DFT results

| Compound | Space group | Method | Remark | Result | expt. |
|---|---|---|---|---|---|
| ThY2SrO6 | P3m1, no. 156 | r²SCAN | - | V/N 15 Å^3/atom | - |
| K3NCl6 | C2/m, no. 12 | r²SCAN | - | ρ_calc 1.92 g/cc; cohesive energy (E_coh) 2.90 eV/atom | - |
| YTm3C2O2 | R3m, no. 160 | r²SCAN | - | ΔEf -2.0 eV/atom | - |
| SnRb2As2 | Ibam, no. 72 | HSEsol | - | ΔEf -0.5 eV/atom | - |
| BeNbB | P63/mmc, no. 194 | PBEsol, harmonic | - | lowest non-acoustic phonon frequency at Γ using the PBEsol functional (negative values denote imaginary modes) 225 1/cm; highest Γ-point phonon frequency without LO-TO splitting (PBEsol) 831 1/cm; lowest phonon frequency at cell-doubling q-points (PBEsol, negative if imaginary) 154 1/cm; most negative phonon frequency (PBEsol, 0 if no imaginary modes) 0 1/cm; ω_max (PBEsol phonons) 860 1/cm; mean vibrational frequency calculated with the PBEsol functional 489 1/cm | - |
| P8S19 | R3, no. 146 | r2SCAN+D4 | - | ρ_calc 1.71 g/cc; formation energy ΔEcp relative to the most competing phases 184 meV per atom | - |
| Mn2NaAs2 | P4/nmm, no. 129 | r²SCAN | - | highest magnetic moment on any atom 3.85 μB; magnetization 0.00 T; modulus of the electron spin polarization P(EF) 0.0 %; energy of the lowest non-ferromagnetic order relative to the ferromagnetic state -207 meV per magnetic atom | - |
| Be3OF4 | Amm2, no. 38 | r²SCAN | - | clamped-ion dielectric permittivity ε(∞) 2.04; lowest zone-center optical phonon frequency 110 1/cm; highest Γ-point phonon frequency including LO–TO splitting 1024 1/cm | - |
| Mn3Cs2S4 | Ibam, no. 72 | r2SCAN+rVV10 | - | ρ_calc 4.00 g/cc; formation energy ΔEcp relative to the most competing phases -93 meV per atom; cohesive energy (E_coh) 4.04 eV/atom | density 3.83 g/cm³ (orthorhombic, single crystal, pycnometry) |
| MnLiGe2O6 | Cmce, no. 64 | r2SCAN+U+rVV10 | - | magnetization M 0.0 μB per atom | - |
| FeMnSi2 | P21, no. 4 | r²SCAN | the crystal is unstable | energy liberated on incorporation of F2 8.63 eV per molecule | - |
| xenon difluoride | I4/mmm, no. 139 | r2SCAN+D4 | - | theoretical band gap 3.2 eV | - |
| Si2O3Cl2 | P321, no. 150 | HSE06 | - | theoretical direct gap Eg^dir 7.29 eV | - |
| LuPbCsF6 | Pc, no. 7 | GGA-PBE | - | magnetization M 0.0 μB per atom | - |
| Cs2GeI2Cl4 | I4/mmm, no. 139 | DD-r2SCANH with spin-orbit coupling | - | theoretical band gap 2.3 eV | - |
| FeMnBi2O6 | Cm, no. 8 | r2SCAN+rVV10 | - | V/N 13 Å^3/atom | - |